Experiment gives ScN (Fm-3m) a Debye temperature of 721 K. Within DFT (PBEsol), rocksalt scandium nitride [No. 225] is found to have a Poisson's ratio (Hill) of 0.190, a speed of sound (longitudinal, polycrystalline) of 9.971 km s⁻¹, a polycrystalline transverse sound velocity of 6.167 km s⁻¹ and a Debye temperature derived from elastic moduli of 906.7 K. ZnSiN2 (zinc silicon nitride) [No. 160] was studied in SevenNet-l3i5+D3(BJ) (machine-learned potential), where its bulk modulus B equals 197 GPa.